We ran r2SCAN+rVV10 on the ligand transfer F* + SiCl3(CH3) → Cl* + SiFCl2(CH3), which hands Cl to a top Si atom (originally bonded to 3 N and 1 F) on β-Si3N4(0001) with F and NH coverages of 6.0 and 6.0 nm⁻², respectively (simulation cell with a 1.50 nm² cross-section parallel to the surface) and found that its interatomic Cl-Si distance in the activated complex (bond made by the reaction) is 2.39 Å, its interatomic Si-F distance in the activated complex (bond made by the reaction) is 1.70 Å, its Si-Cl separation at the saddle point (bond broken in the reaction) is 2.44 Å, its F-Si separation at the saddle point (bond broken in the reaction) is 2.11 Å and its lower bound on the imaginary frequency of the first-order saddle point is 125 cm⁻¹.